Simulation summary

We ran DFT (PBEsol) on Sn5Ge4Si7 [Pm] and found that its calculated gap between filled and empty levels is 0.000 eV.

When As incorporated on the Ge sublattice (site 2 of 2) in Ge1 Y2 [P31m] (on 1 of 9 sublattice sites) is calculated with MS-PBEl, the density of states within about 0.4 eV of the Fermi level is 1.157 states/eV per atom.

We ran HSE06 hybrid DFT on Au incorporated on the Ni sublattice (site 2 of 2) in Cu5 Ni3 Pt2 [P-6m2] (16.7% Au doping) (remark: doubtful) and found that its spin polarisation near the Fermi level is -8.58 % and its net spin moment of the cell is 5.189 μB.

When Ga incorporated on the Co sublattice in Al2 Co1 Rh1 [Fm-3m] (on 1 of 8 sublattice sites) is calculated with mBEEF, the density of states within about 0.4 eV of the Fermi level is 0.465 states/eV per atom.

When Ag1 Ni1 Sc2 [P4/mmm] is calculated with r2SCAN meta-GGA, the lattice constant a is 3.213 Å, the lattice constant c is 6.874 Å, the density is 6.002 g/cm³, the mean distance to the nearest neighbour is 2.795 Å and the shortest distance between two atoms is 2.736 Å.

When a (11-20) slab of Hg2 S1 Te2 Zn1 [P3m1] (8.7 Å slab) is calculated with r2SCAN meta-GGA, the ionization potential is 5.48 eV.

When Cr incorporated on the Si sublattice (site 1 of 2) in keatite (silicon dioxide) [P43212] (on 1 of 12 sublattice sites) is calculated with DFT-LDA (remark: doubtful: it includes the strain energy of another functional's geometry), the substitution energy is 4.51 eV.

When a (11-20) slab of Ba1 F6 Os1 [R-3] (7.5 Å slab) is calculated with HISS, the calculated band gap is 3.55 eV.

We ran DFT (PBEsol) on N1 P1 V3 [Cmcm] and found that its volume is 10.8 Å³ per atom.

We ran HSE06 hybrid DFT on a (100) slab of As2 B2 Ga1 Sb1 [Imm2] (5.3 Å slab) (remark: doubtful: it includes the strain energy of another functional's geometry) and found that its surface energy is 0.81 J/m².

When Cl incorporated on the F sublattice (site 2 of 6) in Ba2 F6 O1 Ti1 [Cc] (on 1 of 24 sublattice sites) is calculated with r2SCAN meta-GGA (remark: doubtful: it includes the strain energy of another functional's geometry), the substitution energy is 2.72 eV.

We ran r2SCAN meta-GGA on Ba2V2O7 [C2/m] and found that its lattice constant a is 8.006 Å, its lattice constant b is 10.13 Å and its lattice constant c is 5.051 Å.

We ran r2SCAN meta-GGA on Al incorporated on the Ir sublattice in Ca4 Ir1 O6 [R-3c] (on 1 of 4 sublattice sites) and found that its net spin moment of the cell is 4 μB and its largest spin moment on one atom is 0.721 μB.

When a neutral Sc monovacancy (site 1 of 2) in ordered Sc0.5Al0.5N [P2/m] (24-atom cell, chemical potentials of the pure elements) is calculated with DFT-LDA (remark: doubtful: it includes the strain energy of another functional's geometry), the formation energy is 9.51 eV.

We ran mBEEF on the (100) surface of Mg2Pd [I4/mcm] (9.5 Å film) (remark: doubtful: it includes the strain energy of another functional's geometry) and found that its surface energy is 1.31 J/m².

When the (001) surface of Lu5Ir2 [C2/c] (10.4 Å film) is calculated with HSE06 hybrid DFT, the density of states within about 0.2 eV of the Fermi level is 0.683 states/eV per atom.